DFT results

Task: estimate the optB88-vdW//rev-vdW-DF2 result for the reaction Ir(acac)(CO)2* + O* → Ir(acac)(CO)* + CO2* on Ir(211) (acac: acetylacetonate) (remark: this method puts whole depositions too far uphill).
Answer: reaction energy for separately adsorbed reactants and products 0.72 eV

Q: What does transition-state theory on HSE06-D3(BJ)//r2SCAN+rVV10 give for the reaction aniline → NHPh* + H* (by N-H scission, opening one of the surface's Si-O bonds) on amorphous SiO2 with 4.1 Si-CH3 per nm² (1.45 nm² cell, gas at 10 Pa) (remark: r2SCAN+rVV10 missed its lab check on sticking probabilities; may include the release of crowding strain; one patch of a glass that a learned potential made; the product can fall back, so it assumes a further step that takes 1 s; the saddle covers only part of the step; the slab may have a lower form)?
A: The log10 of the site-normalised net rate (s⁻¹) at 150 °C, parallel reactions not considered is -8.0, the log10 of the site-normalised net rate (s⁻¹) at 250 °C, parallel reactions not considered is -9.1, the log10 of the site-normalised net rate (s⁻¹) at 350 °C, parallel reactions not considered is -9.8 and the log10 of the site-normalised net rate (s⁻¹) at 450 °C, parallel reactions not considered is -10.3.

Q: What does RPBE give for a Si dangling bond (backed by three O) near the interface of SiO2 on Si(110) (4.3 Å into the amorphous SiO2 from interface 2, total charge 0, reaction: Si• + H2 → Si-H + H) (remark: one path at one site in one model; the same calculation in HSE06 missed its lab check)?
A: The total-energy change from separated reactants to separated products is 0.53 eV.

Task: estimate the r2SCAN-D4//ωB97X-D3(BJ) result for the gas-phase abstraction Ir(MeCp)(cod) + OH → Ir(cyclo[CH2CH2CHCHCH2CHCHCH])(MeCp) + H2O (cod: 1,5-cyclooctadiene) (remark: the same calculation in ωB97M-V missed its lab check on activation energies).
Answer: activation enthalpy ΔH‡ at 298 K for the doublet pathway from isolated reactants -48.2 kJ/mol

Q: What does DFT (r2SCAN) give for an In atom (neighbours O at 2.08, 2.09, 2.09 and 2.11 Å; nearest metal Zn at 2.99 Å; 2.49 Å from the defect) at an O vacancy (charge +1; the missing O was bonded to 1 In and 4 Zn; nearest metals Zn at 2.0 Å, Zn at 2.0 Å, Zn at 2.0 Å, In at 2.5 Å and Zn at 2.7 Å) in amorphous In-Zn oxide (In:Zn = 1:5) (remark: a learned potential made the glass; it may ionize in a larger cell; this form is never the stable one in HSE06)?
A: The s-projected atomic spin population (PAW sphere) is 0.004 electrons, the np↑ − np↓ within the atomic PAW sphere is 0.002 electrons and the l = 2 spin population in the atom's PAW augmentation sphere is 0.003 electrons.

Task: estimate the r2SCAN+rVV10 result for a vacuum-separated HfO₂ (011) slab containing 10 cation planes and constructed from the non-centrosymmetric orthorhombic structure (space group Pca2_1) (c as the polar axis, unpassivated) (remark: not checked against measurements; it may have no barrier to the lower form; only metastable).
Answer: average bond length in cation layer 1 from the positive polar surface 2.068 angstrom, average bond length in cation layer 2 from the positive polar surface 2.136 angstrom, average bond length in cation layer 3 from the positive polar surface 2.103 angstrom, average bond length in cation layer 4 from the positive polar surface 2.119 angstrom, average bond length in cation layer 5 from the positive polar surface 2.115 angstrom and average bond length in cation layer 6 from the positive polar surface 2.120 angstrom

Q: What does DD-RSH-CAM give for substitutional Pd on the Sn site in rutile SnO₂ [P4₂/mnm, tetragonal]?
A: The zero-phonon energy for electron capture at a centre of charge +1 is 2.69 eV, the reorganisation energy λ for electron capture by a centre of charge +1 is 1.10 eV, the mean phonon energy ħω for electron capture at q = +1 is 51 meV, the lower limit on the Huang–Rhys factor for electron capture by a center of charge +1 is 21.5, the classical barrier height Eb for radiationless electron capture at defect charge +1 is 0.57 eV and the photoluminescence peak energy for radiative recombination of a conduction-band electron with the defect in charge state +1 is 1.59 eV.

Q: What does DFT (r2SCAN) give for polar orthorhombic (Pca2_1) ZrO₂, Ga on 6.25% of cation sites, Sc on 6.25% of cation sites, compensating O vacancies on 3.12% of O sites (no applied stress, random alloy modelled by one Zr₂₈Ga₂Sc₂O₆₂ SQS, single-domain, axis convention: 1 the longest axis, 3 parallel to P on the fluorite-referenced branch) (remark: not checked against measurements; the polar phase is strongly distorted; functionals disagree widely)?
A: The d33,f piezo coefficient of a clamped thin film (c-axis direction) is -2.41 pm/V.

Task: estimate the LAK result for H_i in a supercell of amorphous HfO₂ between TaN(001) electrode slabs (7.7 Å from the outermost electrode plane at interface 1, in a-HfO₂, 8.0×10¹³ cm⁻²) (remark: one site in one model).
Answer: Bader electron transfer from the defect to the electrode -0.04 and Bader charge on H -0.55 e

Task: estimate the LAK on r2SCAN geometries result for a Ga atom (bonded to 4 O at 1.83 to 1.90 Å) in amorphous InGaZnO4 of low density (4.75 g/cm³) (defect-free, quenched sample 8) (remark: such values missed their lab check; a learned potential made the glass).
Answer: C_Q(⁷¹Ga) 18.3 MHz

Task: estimate the DFT (r2SCAN) result for InP (space group F-43m) doped with Te to 1.2×10²¹ cm⁻³ (6.25% substitution of P) (periodic doping, neutral charge state, lattice vectors held at pristine r2SCAN+rVV10 values, SOC off) (remark: the same calculation in HSE06 missed its lab check).
Answer: rigid-band blue shift of the absorption edge of the undoped host at the same electron density 1.125 eV, rigid-band electron optical effective mass of the undoped host at equal carrier density 0.301 m_0 and unscreened ħω_p (undoped host, rigid bands, same electron concentration) 2.37 eV

Task: estimate the HSE06 ΔSCF on r2SCAN+rVV10 geometries result for a Ga atom (in C4H10Ga; bonded to 2 C, and to Si of the surface) of reacted GaEt3 (split into C4H10Ga (on Si) and C2H5 (on Si)) on bare Si(100), with buckled dimers (p(2×2)) (coverage 0.85 per nm²) (remark: not checked against measurements; other products may be lower).
Answer: core-level Ga 2p3/2 binding-energy shift (relative to Ga bonded to 3 C in gaseous GaEt3) -0.89 eV

Q: What does rev-vdW-DF2//r2SCAN+rVV10 give for the reaction SiMe3(NMe2) → C5H14NSi* + H* (by C-H scission; SiMe3(NMe2) = (dimethylamino)trimethylsilane) on Co(0001) slab carrying a complete H adlayer in the fcc hollows (slab cell with a surface area of 0.84 nm²) (remark: not checked against measurements; its electronic state is in doubt)?
A: The annealed-surface reaction energy, separated reactants to adsorbed products is 1.00 eV.

Task: estimate the HSE06 on r2SCAN+rVV10 geometries result for a vacuum-separated ZrO₂ (001) slab containing 8 cation planes and constructed from the non-centrosymmetric orthorhombic structure (space group Pca2_1) (polar direction c, 27 Å² surface cell with 1 F⁻ attached to the positive face and 1 O exchanged for F on the negative face) (remark: not checked against measurements; rough, as the bare film leaves this phase).
Answer: energy change relative to the clean slab per surface charge pair added, with HF uptake and H₂O release (negative if favourable) -1.281 eV

Q: What does r2SCAN+rVV10 give for the reaction [C4H9S]* + HfCl4 → Cl* + [C4H9S]HfCl3 at a full inhibitor layer of butanethiol (bound by BuSH → C4H9S* + H*; 5.1 per nm²), less one molecule per cell, on clean TiSi₂(001) with the C54 structure (slab cell with a surface area of 1.57 nm²) (remark: not checked against measurements; the separated products may be too high; the slab has a lower form)?
A: The overall energy change of reaction from isolated reactants to isolated products is 1.18 eV.

Task: estimate the HSE06 on r2SCAN geometries result for a Ga atom (bonded to 4 O; to 5 O without the defect; 2.29 Å from the defect) at an O vacancy (charge 0; the missing O was bonded to 2 In, 1 Ga and 1 Zn; nearest metals In at 1.5 Å, In at 1.7 Å, Ga at 2.3 Å, Zn at 2.9 Å and Ga at 3.4 Å) in amorphous In-Ga-Zn oxide (In:Ga:Zn = 3:1:2) (remark: such values missed their lab check; a learned potential made the glass; includes a lasting rearrangement of the glass).
Answer: C_Q(⁷¹Ga) 11.3 MHz

Q: What does r2SCAN-D4//PBE0-D3(BJ) give for the gas-phase reaction SiF3(NHiPr) → SiF3 + NHiPr (remark: not checked against measurements)?
A: The BDE at 298 K is 441.5 kJ/mol.

Q: What does DFT (r2SCAN) give for NiAl [Pm-3m, cubic] ((112)[-1-11] shear loading, all other σij = 0)?
A: The length of the most stretched Ni–Ni bond at 0% shear strain is 2.860 angstrom, the length of the most stretched Ni–Ni bond at 1.4% shear strain is 2.885 angstrom, the length of the most stretched Ni–Ni bond at 3.5% shear strain is 2.924 angstrom, the length of the most stretched Ni–Ni bond at 7% shear strain is 2.989 angstrom, the length of the most stretched Ni–Ni bond at 10.5% shear strain is 3.056 angstrom and the length of the most stretched Ni–Ni bond at 14% shear strain is 3.124 angstrom.

Task: estimate the r2SCAN+rVV10 result for titanium-doped ZrO₂ in the polar Pca2_1 phase, Ti on 6.25% of cation sites ((001) film, -3% biaxial strain, Zr₃₀Ti₂O₆₄ SQS cell, single domain, axis 1 = long axis, axis 3 ∥ P (fluorite reference)) (remark: not checked against measurements; functionals disagree widely).
Answer: piezoelectric modulus e33 -0.52 C m⁻²

Q: What does hybrid DFT (HSE06) give for Ti-doped wurtzite ZnO with Ti on 2.08% of cation sites and charge-compensating vacancies on 2.08% of cation sites (zero external stress, random alloy modelled by one Zn₄₆TiO₄₈ SQS) (remark: not checked against measurements)?
A: The ε⊥(0) relative to c at fixed strain is 8.38 and the static dielectric constant along c at fixed strain is 9.55.

Q: What does ωB97M-V//r2SCAN+rVV10 give for GaN(0001) with three F for every four top Ga atoms and adsorbed H₂O (associative (non-dissociative) adsorption at 0.95 nm⁻²) (remark: not checked against measurements; the slab has an unscreened polarization field; a bond of the surface opens)?
A: The adsorption energy, negative when adsorption is favourable is -1.85 eV.

Q: What does DD-RSH-CAM give for substitutional Bi on the Ti site in rutile (TiO₂) (remark: this method missed its lab check)?
A: The most positive stable charge state is 1 e and the q_min (lowest stable charge state) is -1 e.

Task: estimate the DFT (r2SCAN) result for ruthenium on the tungsten sublattice at the γus configuration for (110) slip by 1/2[1-11] in W [Im-3m, cubic].
Answer: Bader charge of Ru at the site nearest the fault plane -0.75 e, nearest-neighbour distance of Ru at the site closest to the fault plane 2.649 angstrom, net atomic charge of Ru from Bader analysis, far from the fault -0.75 e, Ru nearest-neighbour distance far from the fault plane 2.753 angstrom and ΔV_rel at a site remote from the fault plane -1.9 Å³

Task: estimate the scalar-relativistic LDA result for an isolated pair of neutral He and F atoms (lowest electronic state found, relative to the separate atoms) (remark: not checked against measurements).
Answer: E_int at R = 2 Å -0.077 eV and E_int at R = 2.2 Å -0.058 eV